Calculated properties

Pd8Zn3 [C2/m] was studied in PBEsol, where its calculated E_gap equals 0.0 eV.
Scandium replacing tin (10-fold site) in Pt₂Sn₃ [P6₃/mmc, hexagonal] (16.7% Sc substitution) was studied in PBEsol, where its electronic density of states near the Fermi level (within about 0.4 eV) equals 0.304 states/eV per atom.
Within PBEsol, zinc replacing arsenic (next to 4 Y and 2 Zr) in Y₃ZrAs₄ [Cmmm, orthorhombic] (1/16 substitution) (remark: doubtful: the average over energy may be far from the value at the Fermi level itself, and can even change the other way) is found to have an electronic density of states near the Fermi level (within about 0.4 eV) of 0.283 states/eV per atom.
TaIrZn₂ [I-4m2, tetragonal] was studied in r2SCAN, where its V/N equals 15 Å³ per atom.
Cadmium replacing magnesium in MgYIn [P31m, trigonal] (1/9 substitution) was studied in PBEsol, where its electronic density of states near the Fermi level (within about 0.4 eV) equals 0.342 states/eV per atom.
Within PBEsol, AuAg₄Sn [Amm2, orthorhombic] is found to have an electronic density of states near the Fermi level (within about 0.2 eV) of 0.255 states/eV per atom.
The (100) facet of CsHO [Pnma, orthorhombic] (film thickness 6.6 Å) was studied in r2SCAN, where its ionisation energy equals 3.7 eV.
Within r2SCAN, Ir substituting for Sr in tetragonal SrTiO3 [I4/mcm] (1 in 8) is found to have a total spin magnetic moment of the cell of 3 μ_B and a largest local magnetic moment (spin contribution) of 2.145 μ_B.
Within HSE06, the (100) facet of PdAu₃In₂ [C2/m, monoclinic] (film thickness 11.9 Å) (remark: doubtful: it includes the strain energy of another functional's geometry) is found to have a surface energy γ of 1.0 J/m².
Antimony replacing arsenic (site 2 of 2) in Y₄SiAs₂Se [I-4m2, tetragonal] (1/8 substitution) was studied in LDA (remark: doubtful: it includes the strain energy of another functional's geometry), where its substitution energy equals 1.1 eV.
LiBaSr3Bi3O12 [R-3m] was studied in PBEsol, where its formation enthalpy equals -1.9 eV per atom.
NiPd7Cu2 [Amm2] was studied in PBEsol, where its density equals 11.37 g/cc, its mean distance to the closest neighbouring atom equals 2.631 Å, its lattice parameter a equals 3.826 Å, its b equals 3.825 Å, its c-axis lattice parameter equals 18.57 Å and its mean bond length at the Pd site for 12-fold coordination equals 2.690 Å.